When a neutral H vacancy in AlH3 in Fd-3m (64-atom cell, Al-rich) is calculated with GGA-PBEsol (remark: doubtful: it includes the strain energy of another functional's geometry), the defect formation energy is 1.31 eV.
When a (0 0 1) slab of tetragonal indium metal in I4/mmm, no. 139 (18.3 Å film) is calculated with optB88-vdW (remark: doubtful), the density of states within about 0.2 eV of the Fermi level is 0.631 states/eV per atom.
When a (10-10) slab of trigonal TaW2 in P-3m1, no. 164 (3.9 Å film) is calculated with PET-MAD-S 1.6 (machine-learned potential), the surface energy is 3.40 J/m2.
When a neutral barium monovacancy (VBa) in monoclinic barium metatitanate in Pm, no. 6 (30-atom cell, from the pure elements) is calculated with GGA-PBEsol, the defect formation energy is 8.98 eV.